## molybdenum vanadium telluride Mo₃VTe₈ (Pmm2), neutral vacant tellurium site (Va_Te) (site 3 of 4), 24-atom supercell, referenced to the pure elements
r2SCAN+rVV10 results
remark: doubtful
defect formation enthalpy ΔHf: 2.36 eV

## intermetallic Co₂AgSn₄ (R3̄m)
r2SCAN results
atomic volume: 19.5 Å³ per atom

## intermetallic AuAg₅Zn₆ (Cmmm), gallium replacing zinc (GaZn) (next to 6 Ag and 2 Au), substituted fraction x = 1/18
r2SCAN+SOC results
remark: doubtful: it includes the strain energy of another functional's geometry
energy of substitution: 0.25 eV

## scandium iron indium germanide Sc₃FeIn₃Ge₂ (P6̄2m), (101̄0) facet, thickness t = 12.2 Å
LDA results
remark: doubtful: it includes the strain energy of another functional's geometry
surface formation energy: 1.26 J/m^2

## Sn₃ZrS₅Se₃ (P3m1), neutral antisite selenium on the tin sublattice (SeSn) (site 3 of 3), 36-atom supercell, referenced to the pure elements
PET-MAD-S 1.6 (machine-learned potential) results
remark: doubtful: it includes the strain energy of another functional's geometry
defect formation enthalpy ΔHf: 2.14 eV

## Co6NiCu3 (P3m1), Pd substituting for Cu (site 1 of 3), 16.7% Pd
r2SCAN+rVV10 results
D(E) averaged from about 0.4 eV below to about 0.4 eV above EF: 0.726 states/eV per atom
electron spin polarization in an energy window around EF: -61.25 %
net magnetic moment of the simulation cell (spin only): 23.18 μ_B
largest atomic spin magnetic moment: 1.976 μ_B

## (100)-oriented intermetallic TiAg₄ surface (I4/m), thickness t = 12.8 Å
PBEsol results
calculated energy band gap: 0.00 eV

## Al₄Ga₃BN₈ (Cm), tin replacing gallium (SnGa) (site 2 of 2), substituted fraction x = 1/12
r2SCAN results
energy of substitution: 3.87 eV